First-principles data

Compound  Space group  Case  Theory  Remark  Result  experiment
WMo₂Si₆  C222, #21  +3% biaxial strain in the (010) plane, other dimensions held  PBEsol  -  energy relative to the unstrained cell 38.98 meV/atom; mean in-plane stress, positive in tension 14.92 GPa  -
ordered TiGa₀.₅Al₀.₅  Pmmm, #47  +1% biaxial strain in the (001) plane  PBEsol  -  density of states within about 0.2 eV of the Fermi level 0.852 states/eV per atom  -
FePd₃  Pm3̄m, #221  on the lattice of FeCo3  WC  -  magnetic moment 0.95 μB/atom  unstrained FePd3 (phase not stated): saturation moment per atom 1.09 μB (atomically ordered, extrapolated to 0 K and infinite field, magnetic induction)
GeSe  -  isolated sheet, +1.2% uniaxial strain along a shortest lattice vector  PBEsol  -  theoretical smallest direct gap 0.858 eV  -
MgZn2O3  C2221  -  AM05  -  energy relative to the I-4m2 order -2.470 meV/atom  -
LiBSiO4  I-4  -  HSEsol  -  theoretical smallest direct gap 9.002 eV  -
B₆Sb  R3̄m, #166  -  RPBE+D3  -  electron effective mass 0.22 m_e  -
ZrTaSi₂  R3̄m, #166  -  LDA  -  formation energy -0.44 eV/atom  -
MgP₂ZrS₆  -  isolated sheet  r2SCAN  -  density of states at the Fermi level 0.440 states/eV per atom  -
LaBi₂  Cmce, #64  -  revTPSS  doubtful  density of states within about 0.4 eV of the Fermi level 0.439 states/eV per atom  -
CdZnSeTe  Pmm2  -2.4% biaxial strain in the (100) plane, other dimensions held  B3LYP  -  theoretical smallest direct gap 1.874 eV  -
K4Sb3  Cmcm  -  PET-OMat-S (machine-learned potential)  -  bulk modulus 14 GPa  -